{"compound": "Mo3TiS4Se4", "space_group": "P3m1", "system": "P(S) (site 1 of 4), on 1 of 16 sublattice sites", "method": "HISS", "N(E) within ~0.4 eV of E_F [states/eV per atom]": 0.071}
{"compound": "Zn4As2Se", "space_group": "Cmcm", "method": "LDA", "calculated energy separation between the highest filled and lowest empty states [eV]": 0.178}